Simulation summary

With HISS, we obtain for H_i point defect near the interface of a-HfO2 on a-In3GaZn2O8 (3.0 Å from interface 1 in a-In3GaZn2O8, bonded to 1 O for q = +1 and to 1 Ga + 1 In for q = -1) (remark: one site in one model; one charge is only metastable; the glass itself may hold the carrier; the same calculation in HSE06 missed its lab check) an ε(+1/-1) − E_VBM, a-In3GaZn2O8 of 3.91 eV. With HSE06, we obtain for oxygen-vacancy–sulfur complex near the interface of an amorphous Al2O3 film on amorphous In3GaZn2O8 (at a depth of 0.4 Å in amorphous Al2O3 from interface 1) (remark: one site in one model; the passivant doesn't stay bonded at the defect; its depth differs with its charge; this method missed its lab check) an ε(+4/+2) − E_VBM, a-In3GaZn2O8 of 1.49 eV.